Crystal, System, Method, Remark, Result
pristine NiSi(010) in the Pnma setting with b as the smallest lattice parameter, "surface Ni atom (bonded to 4 Si, and to Cl of the adsorbate; 0.1 Å above the adsorbate-free surface's top heavy atom; one of 2 alike) beside reacted MoCl5 (split into Cl4Mo (on Ni and Si) and Cl (on Si)), areal coverage of 0.89 per square nanometer", RPBE ΔSCF on r2SCAN+rVV10 geometries, "its lab check passed, but had no case like this; the thin slab distorts; the surface is metastable, as it has a lower form; its calibration, in a metal, may not carry over; other products may be lower", "E_B(Ni 2p3/2) (E_F = 0, calibrated to one experimental line) 852.76 eV"
pristine NiAl (110) facet, "surface Ni atom (bonded to H, 6 Al and 4 Ni, and to Si of the adsorbate; level with the adsorbate-free surface's top heavy atom) beside intact adsorbed SiH3, areal coverage of 1.08 per square nanometer", RPBE ΔSCF on r2SCAN+rVV10 geometries, "its lab check passed, but had no case like this", "E_B(Ni 2p3/2) (E_F = 0, calibrated to one experimental line) 853.06 eV; XPS chemical shift of Ni 2p3/2 from the substrate component 0.19 eV"